* Ba<sub>2</sub>LaMoO<sub>6</sub> in C2/m: r²SCAN+U hydrostatic pressure coefficient of the energy gap -9.5 meV/GPa, theoretical hydrostatic deformation potential of the gap (dE_g/dlnV) 1.21 eV, theoretical direct band gap deformation potential ∂E<sub>g</sub>,dir/∂ln V 0.94 eV, d ln M/d ln V 0.34, K 128 GPa
* Ba<sub>3</sub>Tm<sub>4</sub>O<sub>9</sub> in R32: r²SCAN (remark: 4f levels left out) hydrostatic pressure coefficient of the energy gap 28.0 meV/GPa, theoretical hydrostatic deformation potential of the gap (dE_g/dlnV) -3.32 eV, theoretical direct band gap deformation potential ∂E<sub>g</sub>,dir/∂ln V -3.32 eV, K 119 GPa